compound  space group  system  functional  remark  result
Ir  Fm-3m, no. 225  substrate-free layer, 3.08 nm thick, parallel to the (100) plane, 16-atomic-layer film with current flowing along [001] at 300 K  PBEsol + non-self-consistent spin-orbit coupling on rescaled r2SCAN geometries  not checked against measurements  ballistic conductance per width 62.5 G₀/nm; ballistic conductance per cross-sectional area 1.58 ×10¹⁵ S/m²; ratio to the bulk's ballistic conductance per area 0.810; ratio to the bulk's conductivity (at the same constant relaxation time) 0.649
RuAl  Pm-3m  free-standing 1.05 nm thick (110) film, 5 atomic layers, 300 K, current along [1-10]  RPBE on rescaled r2SCAN geometries  not checked against measurements; functionals differ widely on its moments  ballistic conductance per width (Fermi level shifted by -0.2 eV) 13.9 G₀/nm; ballistic conductance per width (Fermi level shifted by -0.1 eV) 14.1 G₀/nm; ballistic conductance per width (Fermi level shifted by +0.1 eV) 10.7 G₀/nm; ballistic conductance per width (Fermi level shifted by +0.2 eV) 8.45 G₀/nm
Rh  Fm-3m, no. 225  substrate-free layer, 1.21 nm thick, parallel to the (110) plane, slab of 9 atomic layers, ordered Cl adlayer (9.8 atoms/nm²) on the top surface, 300 K, transport along [001]  PBEsol on rescaled r2SCAN geometries  not checked against measurements; functionals differ widely on its moments; the adsorbed atoms are so close that they probably repel and overlap  ballistic conductance per width 20.1 G₀/nm; ballistic conductance per cross-sectional area 1.29 ×10¹⁵ S/m²; ratio to the bulk's ballistic conductance per area 0.540; ratio to the bulk's conductivity (at the same constant relaxation time) 0.271; ratio to the clean film's ballistic conductance (along the same crystal direction) 0.799
Cu  Fm-3m, no. 225  substrate-free layer, 0.72 nm thick, parallel to the (100) plane, slab of 4 atomic layers, ordered H adlayer (7.8 atoms/nm²) on the top surface, 300 K, transport along [001]  PBEsol on rescaled r2SCAN geometries  not checked against measurements  ballistic conductance per width 6.02 G₀/nm; ballistic conductance per cross-sectional area 0.654 ×10¹⁵ S/m²; ratio to the bulk's ballistic conductance per area 0.585; ratio to the bulk's conductivity (at the same constant relaxation time) 0.391; ratio to the clean film's ballistic conductance (along the same crystal direction) 0.579
MoSi2  I4/mmm  free-standing 1.81 nm thick (110) film, 8 atomic layers, with 5.6 O atoms/nm² adsorbed in an ordered layer on the top face, 300 K, current along [1-10]  RPBE on rescaled r2SCAN geometries  not checked against measurements  ballistic conductance per width 5.49 G₀/nm; ballistic conductance per cross-sectional area 0.233 ×10¹⁵ S/m²; ratio to the bulk's ballistic conductance per area 2.01; ratio to the bulk's conductivity (at the same constant relaxation time) 1.09; ratio to the clean film's ballistic conductance (along the same crystal direction) 0.809